{"compound": "Ti(CH3)Cl3 + Al(C2H5)3 → Ti(C2H5)Cl3 + Al(C2H5)2(CH3) (gas-phase ligand exchange)", "method": "ωB97X-D3(BJ)", "length of the newly formed Ti–C bond in the first product [Å]": 2.01, "Mayer bond order (MBO) of the newly formed Ti–C bond in the first product": 1.14, "net atomic charge of Ti in the first product by Hirshfeld partitioning [e]": 0.44, "length of the newly formed Al–C bond in the second product [Å]": 1.96, "second-product Mayer bond order for the newly created Al–C bond": 1.08, "charge on the aluminum centre in the second product by Hirshfeld partitioning [e]": 0.58}
{"compound": "m-ZrO2", "system": "complex of a germanium atom occupying a zirconium lattice site and a germanium atom occupying a zirconium lattice site, charge -1, spin 1/2, about C1 symmetry, nucleus: O with 3 Zr at 2.13 to 2.24 Å and 1 Ge at 2.41 Å, 2.41 Å from the atom with the most spin", "method": "r²SCAN on HSE06 geometries", "remark": "this charge is never the stable one; in a test radical the isotropic part was over 25% off the all-electron value", "isotropic ¹⁷O hyperfine constant A_iso [MHz]": -53.1, "¹⁷O anisotropic hfi parameter (A∥ − a)/2 [MHz]": -12.3}
{"compound": "oxidation of the Ge-Ge bond of cluster-model germanium, Ge(OH)3-GeH3, by peracetic acid (PAA) with added HF in water", "system": "3 additional explicit water molecules, 1 M preassociated etchant, stepwise oxidation", "method": "ωB97M-V/SMD//B3LYP-D4", "remark": "this method missed its lab check", "electronic energy of the pre-reaction complex with respect to the separated reactants [kJ mol⁻¹]": -47.2, "electronic energy of TS1 (Ge–F bond formation) relative to the isolated reactants [kJ mol⁻¹]": -14.8, "electronic energy of intermediate 1 (adduct) referenced to the infinitely separated reactants [kJ mol⁻¹]": -61.1, "ΔE_elec of transition state TS2 (3-fold H transfer) vs. separated reactants [kJ mol⁻¹]": 6.6, "Eel(INT2, adduct) − Eel(separated reactants) [kJ mol⁻¹]": -10.4, "electronic energy of the third transition state (formation of the Ge–O bond) with respect to the isolated reactants [kJ mol⁻¹]": 1.7}
{"compound": "a Ge dangling bond (backed by two Ge and one O) near the interface of Al2O3 on Ge(001)", "system": "0.9 Å into the Ge from interface 1, the upper (001) face of Ge against Al2O3, total charge 0, reaction: Ge• + HF → Ge-F + H", "method": "RPBE", "remark": "one path at one site in one model; the released atom ends up bonded, not free; a carrier stays in the bands, so the reacting atoms have another charge; not checked against measurements", "activation energy of the forward reaction [eV]": 0.97}
{"compound": "amorphous indium-zinc oxide (1:2 In:Zn)", "system": "Zn atom (bonded to 4 O; to 5 O without the defect; 3.73 Å from the defect) at an O vacancy (charge 0; the missing O was bonded to 3 In and 2 Zn; nearest metals Zn at 1.6 Å, In at 1.9 Å, In at 2.4 Å, Zn at 2.4 Å and In at 2.7 Å)", "method": "r²SCAN", "remark": "not checked against measurements; a learned potential made the glass; includes a lasting rearrangement of the glass; with the core hole its sign may differ", "ΔEB(Zn 1s, initial state) with respect to the pristine-film Zn average [eV]": -0.10, "Zn 1s binding energy shift in the initial-state approximation, relative to the same atom without the defect [eV]": -0.02}
{"compound": "α-Al2O3", "space_group": "R-3c, no. 167", "system": "complex of a calcium atom occupying an aluminum lattice site and a nitrogen atom occupying an oxygen lattice site, charge -1, spin 1/2, about C1 symmetry, nucleus: Al with 1 N at 1.86 Å and 5 O at 1.87 to 2.01 Å, 1.86 Å from the atom with the most spin", "method": "r²SCAN on HSE06 geometries", "²⁷Al nuclear quadrupole coupling constant (NQCC) [MHz]": -9.28, "spin-up minus spin-down electron count in the atom's Voronoi cell [electrons]": -0.002}
{"compound": "GaN", "system": "complex of an arsenic atom occupying a nitrogen lattice site and the nitrogen self-interstitial, total magnetic moment 0 μB for q = +3 and 1 μB for q = +2", "method": "HISS", "remark": "it has rearranged away from the named sites; one charge is never the lowest (negative U); from an extrapolated curve; such values missed their lab check", "E(q = +2, Req of q = +3) − E(q = +2, Req of q = +2) [eV]": 2.10}
{"compound": "amorphous multicomponent oxide with In, Ga and Zn cations in a mole ratio of 3:1:1", "system": "In atom (bonded to 5 O; 3.90 Å from the defect) at an O vacancy holding two H (charge 0; as two H on metals; the missing O was bonded to 2 In and 1 Ga; nearest metals In at 1.8 Å, Ga at 2.0 Å, In at 2.9 Å, Zn at 3.1 Å and In at 3.3 Å)", "method": "HSE06 on r²SCAN geometries", "remark": "such values missed their lab check, which had only other elements; a learned potential made the glass; includes a lasting rearrangement of the glass", "nuclear quadrupole interaction constant C_Q(¹¹⁵In) [MHz]": -273}